With DFT-PBEsol, we obtain for tetragonal intermetallic LuMgNiIn4 [#123] a resistivity ρ at 300 K of 11 uOhm cm.